DFT results

When a free-standing (-101) film of 8 cation layers cut from monoclinic (P21/c) ZrO2 (with 1 HF taken up on each face per 35 Å² cell) is calculated with r2SCAN+rVV10 (remark: not checked against measurements), the average bond length of surface F bonded to 1 cation is 1.93 Å, the mean q_Bader of surface F bound to 1 cation is -0.71 e, the ⟨M–O⟩ bond length of 3-coordinated surface O atoms is 2.11 Å, the average Bader charge of 3-fold coordinated surface O is -1.31 e, the average M–OH bond length for surface OH coordinated to 2 cations is 2.20 Å and the average Bader charge on surface OH groups coordinated to 2 metal atoms is -0.68 e.
We ran r2SCAN+rVV10 on a vacuum-separated Hf0.5Zr0.5O2 (-111) slab containing 5 cation layers and constructed from the monoclinic structure (space group P21/c) (Hf and Zr alternating plane by plane, 1 surface O swapped for 2 F apiece on each side of a cell of area 44 Å²) (remark: not checked against measurements) and found that its mean bond length of F bound to 1 cation (at the face with the higher vacuum level) is 2.03 Å, its mean Bader charge of F bound to 1 cation (at the face with the higher vacuum level) is -0.77 e, its avg. F bond length (F CN = 2, higher-E_vac side) is 2.14 Å, its mean net atomic charge from Bader analysis for fluorine bonded to 2 cations at the surface with the higher vacuum energy level is -0.76 e, its avg. O bond length (O CN = 3, higher-E_vac side) is 2.13 Å and its mean net atomic charge from Bader analysis for oxygen bonded to 3 cations at the surface with the higher vacuum energy level is -1.31 e.